compound & symmetry & case & theory & volume [Å³/atom] \\
\hline
HfPt2Se5Te & Cm & - & rVV10 & 24.7 \\
Ti4AlGe & No. 97 & - & PET-OMAD-S (machine-learned potential) & 16.1 \\
Ga3NSb2 & No. 8 & - & PET-OMAD-S (machine-learned potential) & 21.4 \\
Li2TlPBr6 & No. 148 & - & r2SCAN+rVV10+SOC & 28.9 \\
Ba5Sb2OSe & No. 123 & - & r²SCAN & 37.4 \\
NbW3 & No. 71 & - & r²SCAN & 16.3 \\
TaNbWMn & No. 44 & - & MACE-MPA-0 (machine-learned potential) & 15.9 \\
Y3IrZn2Al3 & No. 189 & - & GGA-PBEsol & 19.5 \\
MgHfNi2 & Fm-3m & - & SevenNet-0 (machine-learned potential) & 14.9 \\
Zr2SSe2Te & Cm & -1.5% uniaxial strain along [010] & rev-vdW-DF2 & 26.4 \\
Cu2ZnSnSe3Te & No. 8 & biaxially strained by +1.2% in the (001) plane & PET-MAD-S 1.6 (machine-learned potential) & 24.7 \\
LiCuHgSnS4 & No. 82 & - & HSE & 22.2 \\
Zn2SnTe2Se2 & P2 & at 4 GPa & HSE & 26.6 \\
CsNaMoCl6 & No. 149 & - & r²SCAN & 34.2 \\
BaMg2SeS2 & No. 71 & +3% [001] uniaxial strain & r²SCAN & 24.6 \\
BaGa6 & No. 123 & - & HSEsol & 21.5 \\